triclinic C14H14Cl2HgN2O in #2 by r²SCAN+D3(BJ) (remark: doubtful) => mean electron mass 3.14 m_e
orthorhombic Nb2SbO7F in #65 by TASK => mean electron mass 0.35 m_e
orthorhombic ordered Mg0.25Cd0.25Zn0.5O in #25 by DFT-PBEsol => mean electron mass 0.16 m_e
Be2Zn3S3Te2 in R3m, +5.4% shear strain between [0001] and [1-100] by r²SCAN+SOC => mean electron mass 0.23 m_e
monoclinic Li2CdGeS3Se in #8 by DFT-PBEsol => mean electron mass 0.22 m_e
monoclinic BiCrBr6 in #5 by LDA (VWN) => mean electron mass 1.68 m_e
hexagonal WS2 (tungsten disulfide) in #187, -0.75% biaxial strain in the (0001) plane by GFN1-xTB (tight binding) (remark: doubtful: it relaxed to a cell whose proportions differ from the given one's by over 8%) => mean electron mass 0.83 m_e
monoclinic C13H10N4Te5 in #5, +1.5% biaxial strain in the (010) plane, other dimensions held by rVV10 (remark: doubtful) => mean electron mass 4.50 m_e
CsKS in Pnma, on the lattice of RbKS by DFT (r2SCAN) => mean electron mass 0.31 m_e
monoclinic ordered Hf0.5Zr0.5Mo2O8 in #12, +3% uniaxial strain along [100], other dimensions held by DFT-PBEsol (remark: doubtful) => mean electron mass 0.91 m_e
cubic TaCoSi in #216 by LDA (VWN) => mean electron mass 1.47 m_e
CsSrBi in P4/nmm, at 1 GPa by HSEsol => mean electron mass 0.18 m_e